DFT results

Task: estimate the DFT-PBEsol result for Nb4WCN4 (P-6m2) (remark: without LO-TO splitting).
Answer: maximum zone-center phonon frequency (no LO-TO splitting) 690 cm⁻¹

Q: What does DFT (r2SCAN) give for GaAlP2 (P-4m2) (ε_biax = +1% in the (001) plane, all other strains zero)?
A: The mean NN distance is 2.380 Å, the d_min(Ga–first shell) is 2.383 Å and the first-shell Ga bond distance (max.) is 2.383 Å.